Calculations on Rb$_{2}$NaMnO$_{4}$ (P2$_{1}$/m) with r²SCAN+rVV10 yield a calculated widest gap near the Fermi level of 1.943 eV and a calculated gap between filled and empty levels of 1.943 eV. Calculations on Cd$_{5}$Hg$_{3}$Te$_{8}$ (Cm) with HSE yield a calculated widest gap near the Fermi level of 0.752 eV and a calculated gap between filled and empty levels of 0.752 eV. In experiments on undoped SiC (6H, P63mc), the band gap is 3.0 eV (298 K). Calculations on silicon-site copper (Cu$_{\mathrm{Si}}$) (site 5 of 5) in SiC (P3m1) (1/35 substitution) with HISS (remark: doubtful) yield a calculated widest gap near the Fermi level of 1.648 eV. With HSE, we obtain for the neutral zinc self-interstitial (Zn$_{\mathrm{i}}$) in Cd$_{5}$Zn$_{3}$Se$_{8}$ (Cm) (supercell size: 32 atoms) a calculated widest gap near the Fermi level of 0.626 eV and a calculated gap between filled and empty levels of 0.626 eV. With r²SCAN+rVV10, we obtain for Ca$_{2}$MgAsSb (Cmc2$_{1}$) a calculated widest gap near the Fermi level of 1.364 eV and a calculated gap between filled and empty levels of 1.364 eV. In experiments on undoped ZnO (zinc blende, F-43m), the band gap is 3.27 eV. Calculations on zinc-site cadmium (Cd$_{\mathrm{Zn}}$) in zinc-blende ZnO (1/16 substitution) with optB88-vdW yield a calculated widest gap near the Fermi level of 0.652 eV and a calculated gap between filled and empty levels of 0.652 eV. With HSE, we obtain for Mg$_{6}$Nb$_{4}$O$_{15}$F (Cm) a calculated widest gap near the Fermi level of 3.244 eV, a calculated gap between filled and empty levels of 2.309 eV and a largest spin moment on one atom of 0.735 μB. With SG4, we obtain for CdHg2ZnS4 (I-42m) a calculated widest gap near the Fermi level of 0.404 eV and a calculated gap between filled and empty levels of 0.404 eV.